When Mg2Cr2MnO8 [Pmn21, #31] is calculated with PBE+U, the largest local magnetic moment (spin contribution) is 3.150 μ_B.
When EuGaAl3 [I-4m2, #119] ((001) in-plane biaxial strain of -1%) is calculated with DFT (PBEsol), the largest local magnetic moment (spin contribution) is 6.543 μ_B, the ΔE vs. the undeformed cell is 1.255 meV per atom and the average in-plane stress (tensile positive) is -0.834 GPa.
We ran r2SCAN meta-GGA on SrCr2F10 [C2, #5] and found that its largest local magnetic moment (spin contribution) is 1.960 μ_B.
We ran DFT (PBE) on EuBi2O4Br [P4/mmm, #123] and found that its largest local magnetic moment (spin contribution) is 6.009 μ_B.
We ran DFT (PBE) on NiCu4Sn [P63mc] and found that its largest local magnetic moment (spin contribution) is 0.000 μ_B.
When Pb4MnS2Te3 [C2/m, #12] ((001) in-plane biaxial strain of +3%) is calculated with DFT (PBE), the largest local magnetic moment (spin contribution) is 4.687 μ_B.
We ran LDA+U on a sheet of MnCl2 (remark: not the ground state) and found that its largest local magnetic moment (spin contribution) is 4.565 μ_B.
When Sb2FeGaO6 [R3] is calculated with WC, the largest local magnetic moment (spin contribution) is 3.883 μ_B.
We ran r2SCAN meta-GGA on KMnH3 [Pm-3m, #221] (moments aligned ferromagnetically) and found that its largest local magnetic moment (spin contribution) is 4.206 μ_B.
We ran vdW-DF-cx on TiHf2NbO8 [P2, #3] (+1.5% [010] uniaxial strain) and found that its largest local magnetic moment (spin contribution) is 0.407 μ_B.
When FeIn2O4 [Imma] is calculated with PBE+U, the largest local magnetic moment (spin contribution) is 3.740 μ_B.
We ran r2SCAN meta-GGA on Pb4Mn2O7 [Cmce, #64] and found that its largest local magnetic moment (spin contribution) is 3.700 μ_B.
We ran HSE06 hybrid DFT on WVO4 [Cmmm] and found that its largest local magnetic moment (spin contribution) is 1.532 μ_B.
We ran HSE03 on pyrochlore Sb2Mn2O7 (remark: not the ground state) and found that its largest local magnetic moment (spin contribution) is 2.645 μ_B.
When CdCoCl4 [C2/m] (-1.2% biaxial strain in the (100) plane) is calculated with rev-vdW-DF2, the largest local magnetic moment (spin contribution) is 2.491 μ_B, the ΔE vs. the undeformed cell is 2.106 meV per atom and the average in-plane stress (tensile positive) is -1.018 GPa.
When MoReS3Se [P3m1, #156] ((0001) in-plane biaxial strain of +2.4%) is calculated with DFT (PBE), the largest local magnetic moment (spin contribution) is 0.482 μ_B.